Calculated properties

| Crystal | Case | Theory | Remark | Result |
|---|---|---|---|---|
| bare Mo(110) | inhibitor layer of phenol (bound by phenol → C6H5O* + ½ H2), 1.54 nm² cell | optB88-vdW//r2SCAN+rVV10 | r2SCAN+rVV10 missed its lab check on layers' densities and losses | maximum coverage before sites run out or added molecules gain over 2.0 eV less than the first 2.6 molecules per nm² |
| reduced-density amorphous InGaZnO₄ (ρ = 5.53 g cm⁻³) | Zn atom (bonded to 4 O at 1.88 to 2.27 Å), melt-quench model no. 5, without defects | LAK on r2SCAN geometries | such values missed their lab check; a learned potential made the glass | ⁶⁷Zn NQCC (C_Q) 36.8 MHz |